First-principles data

a Si dangling bond (backed by three N) with added Br near the interface of SiO2 on Si3N4, 6.8 Å into the amorphous Si3N4 from interface 1
functional: HSE06 hybrid DFT
remark: one site in one model; a nearby site is lower; a lower state of another sort isn't counted; the site was built around H, so may be tight; a lower structure may be missing; not checked against measurements
binding energy (positive if bound) relative to a free Br atom (charge 0 before and after): 2.61 eV